First-principles data

DFT-PBEsol predicts that Ca3ZnO (Pm-3m, No. 221) (remark: without LO-TO splitting) has a highest zone-center phonon of 277 cm⁻¹.

GFN1-xTB (tight binding) predicts that In4NP2As (Cm, No. 8) has a volume of 24.2 Å³ per atom.